Computed values

We ran DFT-r2SCAN on gallium on the hafnium site near the interface of a-HfO2 on a-In3GaZn2O8 (interface 2, depth 0.7 Å into a-HfO2, 8 oxygen neighbors) (remark: one site in one model; shallow levels aren't counted) and found that its preferred charge state for a Fermi level at the valence band top of amorphous In3GaZn2O8 is 0.00 e and its q(EF = E_CBM), a-In3GaZn2O8 is -1 e. We ran HSE06 ΔSCF on r2SCAN+rVV10 geometries on a surface O atom (bonded to 2 La, and to Hf of the adsorbate; 0.2 Å below the adsorbate-free surface's top heavy atom) beside the adsorbed product of the step O-H* + Hf(NEtMe)4 → O-Hf(NEtMe)3* + HNEtMe on hydroxyl-covered hexagonal La2O3(0001) bearing 10.0 OH groups per square nanometer (adsorbed at an areal density of 0.83/nm²) (remark: its lab check passed, but had no case like this; one of several forms of this termination; the surface is metastable, as it has a lower form; the substrate's O line converged slowly; the product may have lower forms; a little less sure, as it converged slowly) and found that its O 1s binding energy shift relative to the substrate peak is 0.66 eV. We ran r2SCAN+rVV10 on the reaction BCl3(g) → BCl2* + Cl* (dissociative adsorption; BCl2 goes to the Ge atom and Cl to the Sn atom) at neighbouring atoms of two dimers in one row (bare Ge and bare Sn) on otherwise H-covered Ge(001)-2×1 (2.56 nm² cell) and found that its d(B-Ge) of the new bond, product is 2.04 Å and its d(Cl-Sn) of the new bond, product is 2.37 Å. We ran ωB97M-V//r2SCAN+rVV10 on the ligand transfer O* + WOF4 → O-WOF3* + F*, which hands F to a top Mo atom (originally bonded to 6 O) on bare α-MoO3(010) (1.29 nm² cell) (remark: not checked against measurements; a higher saddle may lie on the way; a lower path may exist; the slab may be too thin) and found that its intrinsic barrier from the adsorbed state is 1.25 eV, its energy of the transition state relative to the isolated reactants is 0.60 eV, its reverse reaction barrier is 0.20 eV and its overall activation barrier (maximum energy increase from any state to a subsequent one) is 1.25 eV. We ran RPBE//rev-vdW-DF2 on the reaction Ni(dmap)2* → Ni(CH3N(CH3)CH2C(CH3)O)(dmap)* + H* on Al/Ni-terminated NiAl(110) precovered with 4.9 Al(CH3) per nm² (1.64 nm² cell, dmap: 1-dimethylamino-2-propoxide) (remark: close to its periodic image, so may depend on the cell's size; the barrier may be too high, as the path starts above the reactants' lowest state; the top lies below the separated reactants or products) and found that its reverse activation barrier from the separately adsorbed products is -1.08 eV. When the reaction Sc(N(CH3)2)3* → Sc(CH3NCH2)(N(CH3)2)2* + H* on Al/Sc-terminated Al3Sc(111) precovered with 10.3 H per nm² (periodic surface cell of 2.03 square nanometres) is calculated with optB88-vdW//rev-vdW-DF2 (remark: the same calculation in rev-vdW-DF2 missed its lab check on clean surfaces' barriers), the Ea,app (from the gas-phase reactant) is -1.37 eV and the change in apparent activation energy relative to the clean surface, both measured from the gas phase is 0.75 eV. When polar orthorhombic (Pca21) Hf0.25Zr0.75O2 with Si on 3.12% of the cation sites (stress-free, one quasi-random Zr24Hf7SiO64 cell, lowest unconstrained path found for polarization reversal in 32 formula units) is calculated with HSE06 on r2SCAN+rVV10 geometries (remark: not checked against measurements), the ΔEsw (switching barrier) is 5.6 meV per formula unit. We ran LAK on r2SCAN geometries on the F-43m phase of AlP with Zn-for-Al substitution at 6.25% of the Al positions (doping level 1.5×10²¹ cm⁻³) (neutral dopants in a periodic supercell, undoped r2SCAN lattice parameters, without SOC) (remark: the same calculation in HSE06 missed its lab check) and found that its computed doped-minus-undoped band gap difference using the host-like band edges is -0.074 eV.